First-principles data

Q: What does scalar-relativistic LDA give for an isolated neutral Lu–Hg atom pair (lowest-energy state found, with respect to the isolated atoms) (remark: not checked against measurements)?
A: The E_int at R = 1.6 Å is 23.14 eV, the E_int at R = 1.8 Å is 10.09 eV, the E_int at R = 2 Å is 4.090 eV, the E_int at R = 2.2 Å is 1.279 eV, the E_int at R = 2.4 Å is -0.010 eV and the E_int at R = 2.6 Å is -0.549 eV.